DFT results

1. Ba5Pt2In [Fmmm], Zn substituting for In, 1 in 4: r²SCAN substitutional energy 1.10 eV
2. HfZr$_{2}$PtTe$_{8}$ [P3m1], point defect Bi$_\text{Te}$ (site 3 of 8), substituted fraction x = 1/32: r2SCAN+D3(BJ)+SOC (remark: doubtful: it includes the strain energy of another functional's geometry) substitutional energy 1.59 eV
3. Ta$_{7}$NbC$_{4}$ [P3m1], point defect N$_\text{C}$ (site 4 of 4), substituted fraction x = 1/16: PBEsol (remark: doubtful) substitutional energy -1.04 eV
4. Mg5Si3 [Fmmm], Ge substituting for Si (5-fold site), 1 in 12: PBEsol substitutional energy -0.21 eV
5. trichromium silicide [Pm$\bar{3}$n], point defect Mn$_\text{Si}$, substituted fraction x = 1/8: GAM (remark: doubtful: it includes the strain energy of another functional's geometry) substitutional energy 3.52 eV
6. MgRh4Zn2Ge [P4/mmm], Ga substituting for Zn (site 2 of 2), 1 in 8: r²SCAN substitutional energy -0.72 eV
7. TiCoCuAl [F-43m], Zn substituting for Cu, 1 in 8: LDA (remark: doubtful: it includes the strain energy of another functional's geometry) substitutional energy 0.06 eV
8. V$_{8}$Rh [I4/mmm], point defect Ti$_\text{V}$ (next to 8 V), substituted fraction x = 1/24: SevenNet-l3i5 (machine-learned potential) substitutional energy -0.04 eV